With ωB97M-V//ωB97X-D3(BJ), we obtain for the gas-phase dissociation SiH2(py) → SiH(py) + H (py: pyridine) (remark: not checked against measurements) a bond dissociation energy at 0 K of 3.05 eV.
Calculations on the gas-phase dissociation NEt → CH3CHN + H (parent molecule: ethylnitrene) with CCSD(T)//ωB97X-D3(BJ) (remark: not checked against measurements) yield a bond dissociation energy at 0 K of 1.25 eV.
Calculations on the gas-phase dissociation Zr(NMe2) → Zr + NMe2 with B2GP-PLYP-D3(BJ)//ωB97X-D3(BJ) (remark: not checked against measurements; a ground state's spin is unsure; an atom's spin-orbit lowering may be too small) yield a bond dissociation energy at 0 K of 3.54 eV.
With ωB97M-V//ωB97X-D3(BJ), we obtain for the gas-phase dissociation CFBr → CF + Br (remark: not checked against measurements) a bond dissociation energy at 0 K of 2.65 eV.
Calculations on AlCl2(OSiH3) → AlCl(OSiH3) + Cl (gas phase) with B2GP-PLYP-D3(BJ)//ωB97X-D3(BJ) (remark: not checked against measurements) yield a bond dissociation energy at 0 K of 4.94 eV.
With PBE0-D3(BJ)//ωB97X-D3(BJ), we obtain for the gas-phase dissociation BCl(NMe2) → B(NMe2) + Cl (remark: not checked against measurements) a bond dissociation energy at 0 K of 4.03 eV.
With B2GP-PLYP-D3(BJ)//ωB97X-D3(BJ), we obtain for the gas-phase dissociation WO2Me → W(O)Me + O (remark: not checked against measurements) a bond dissociation energy at 0 K of 7.65 eV.
Calculations on WOBr3 → WOBr2 + Br (gas phase) with CCSD(T)//ωB97X-D3(BJ) (remark: not checked against measurements; some of this molecule's thresholds have a large triples correction; a ground state's spin is unsure) yield a bond dissociation energy at 0 K of 3.12 eV.